Simulation summary

compound; symmetry; theory; volume per atom [Å³ per atom]
Er4CuS3; #65; r2SCAN; 20.7
Cr3P; I-4; PBEsol; 11.2
LaVOTe2; #12; r2SCAN+rVV10; 22.7
CuFe2V3O12; #2; r2SCAN+U; 12.8
Zr2N2Se; #194; r2SCAN; 15.3
TiVGaC; #164; r2SCAN; 12.7
Na2MgGeTe4; #82; r2SCAN; 35.2
Ga2IrO6; Pnnm; r2SCAN; 10.7